First-principles data

HSE predicts that the (100) surface of Mg2CdZn2Te5 (space group I-4m2) (4.4 Å film) has a mean distance to the closest neighbouring atom of 2.650 Å, a film thickness (nucleus to nucleus) of 3.471 Å and a min. internuclear distance of 2.572 Å.
r²SCAN gives Nb2Ru (001) (space group I4/mmm) (4.8 Å thick layer) a mean distance to the closest neighbouring atom of 2.626 Å, a film thickness (nucleus to nucleus) of 2.658 Å and a min. internuclear distance of 2.626 Å.
r²SCAN predicts that the (100) surface of SrScAs (space group P4/nmm) (19.1 Å film) has a mean distance to the closest neighbouring atom of 2.901 Å, a film thickness (nucleus to nucleus) of 17.57 Å and a min. internuclear distance of 2.640 Å.
r²SCAN predicts that Ta4Ru3Al (110) (space group P4/mmm) (6.3 Å thick layer) has a mean distance to the closest neighbouring atom of 2.631 Å, a film thickness (nucleus to nucleus) of 4.735 Å and a min. internuclear distance of 2.547 Å.
GGA-PBEsol predicts that a (11-20) film of CaGe2 (about 10 Å thick, with Ba for the outermost Ca) has a mean distance to the closest neighbouring atom of 2.667 Å, a thickness between the outermost atoms of 9.225 Å and a nearest-neighbour distance from a substitution site to the rest of the slab of 3.141 Å.
r²SCAN gives the (11-20) surface of V3Mo2 (space group R-3m) (8.5 Å film) a mean distance to the closest neighbouring atom of 2.529 Å, a film thickness (nucleus to nucleus) of 6.291 Å and a min. internuclear distance of 2.508 Å.
r²SCAN gives the (11-20) surface of InGa4As2Sb3 (space group R3m) (6.4 Å film) a mean distance to the closest neighbouring atom of 2.560 Å, a film thickness (nucleus to nucleus) of 4.901 Å and a min. internuclear distance of 2.416 Å.
r²SCAN gives Ru3GaAl2 (010) (space group Cmmm) (19.0 Å thick layer) a mean distance to the closest neighbouring atom of 2.576 Å, a film thickness (nucleus to nucleus) of 16.87 Å and a min. internuclear distance of 2.561 Å.
HSE gives the (010) surface of KNaPdS2 (space group Cmc21) (16.5 Å film) a mean distance to the closest neighbouring atom of 2.586 Å, a film thickness (nucleus to nucleus) of 15.54 Å and a min. internuclear distance of 2.348 Å.
r²SCAN predicts that AgAuPdSn (11-20) (space group P3m1) (9.2 Å thick layer) has a mean distance to the closest neighbouring atom of 2.663 Å, a film thickness (nucleus to nucleus) of 8.793 Å and a min. internuclear distance of 2.550 Å.
r²SCAN predicts that the (001) surface of ZrPd2Cu (space group Pmmn) (9.7 Å film) has a mean distance to the closest neighbouring atom of 2.677 Å, a film thickness (nucleus to nucleus) of 7.745 Å and a min. internuclear distance of 2.634 Å.
r²SCAN gives Mg3Y3Zn2Al (10-10) (space group P-62m) (19.7 Å thick layer) a mean distance to the closest neighbouring atom of 2.907 Å, a film thickness (nucleus to nucleus) of 18.47 Å and a min. internuclear distance of 2.801 Å.
r²SCAN gives Ti2IrGe2 (100) (space group P4/mnc) (6.4 Å thick layer) a mean distance to the closest neighbouring atom of 2.555 Å, a film thickness (nucleus to nucleus) of 5.516 Å and a min. internuclear distance of 2.525 Å.
HSE predicts that the (001) surface of NiTa2O6 (space group P42/mnm) (13.5 Å film) has a mean distance to the closest neighbouring atom of 1.917 Å, a film thickness (nucleus to nucleus) of 12.96 Å and a min. internuclear distance of 1.853 Å.
GGA-PBEsol gives a (10-10)-oriented film of Pd2Te3 (~11 Å thick, outermost Te replaced by Se) a mean distance to the closest neighbouring atom of 2.631 Å, a thickness between the outermost atoms of 8.887 Å and a nearest-neighbour distance from a substitution site to the rest of the slab of 2.557 Å.
r²SCAN gives LiYCu2P2 (10-10) (space group P-3m1) (10.2 Å thick layer) a mean distance to the closest neighbouring atom of 2.377 Å, a film thickness (nucleus to nucleus) of 9.082 Å and a min. internuclear distance of 2.190 Å.